Calculated properties

Q: What does RPBE at r²SCAN's lattice give for Al on Zn's site next to a vacancy of Zn in zinc-blende ZnS [F-43m] (charge -1, Cs symmetry) (remark: the defect has a further local mode, which wasn't calculated)?
A: The mean bond length d_Al–S from the defect Al to its 4 nearest S atoms (64-atom host supercell, 1×1×1 k-mesh) is 2.274 Å.